Calculations on WSe$_3$ in P$\bar{4}$2$_1$m with PBE+D3(BJ) yield a softest optical mode frequency at q = 0 (negative if unstable) of -53.24 cm⁻¹.
With PET-OMAD-S (machine-learned potential), we obtain for RuAl$_2$ in Fm$\bar{3}$m (on the lattice of Al2Cu) a softest optical mode frequency at q = 0 (negative if unstable) of 287.1 cm⁻¹.